Calculated properties

a Si dangling bond (backed by three O) near the interface of SiO2 on Si0.75Ge0.25(001) strained to Si, 3.6 Å into the amorphous SiO2 from interface 2, total charge 0, reaction: Si-H + H′2 → Si-H′ + HH′
functional: r2SCAN+rVV10
remark: one path at one site in one model; the same calculation in HSE06 missed its lab check
ΔE‡ (forward): 2.35 eV
reverse activation energy: 2.62 eV
reaction energy, ΔE: -0.27 eV

Si-for-Mo substitution in a freestanding 2H-phase MoS$_2$ monolayer
functional: r2SCAN+rVV10 + spin-orbit coupling
remark: such values missed their lab check
E(0/+1) - E$_{VBM}$: -0.11 eV
E$_{CBM}$ - E(0/+1): 1.84 eV
vacuum-referenced (+1/0) charge transition level: -6.23 eV
E(−1/0) - E$_{VBM}$: 1.01 eV
E$_{CBM}$ - E(−1/0): 0.72 eV
vacuum-referenced (0/-1) charge transition level: -5.11 eV